First-principles data

When a N dopant on an O site in monoclinic ZrO2 in P2_1/c, #14 (in its lowest form at each charge) is calculated with DD-r2SCAN (remark: not checked against measurements), the relaxation volume in charge state +2 with the Fermi level at the valence band maximum is 2.9 Å³ and the V_rel (q = +2, E_F = CBM) is 3.5 Å³.